{"formula": "Sn at the Σ5 (310)[001] symmetric tilt grain boundary in fcc Rh", "case": "1.09 solute atoms per nm²", "xc": "PBEsol", "remark": "the same calculation in r2SCAN missed its lab check", "segregation energy at the most stable site, relative to the most stable site in bulk Rh (negative = bound) [eV]": -0.64}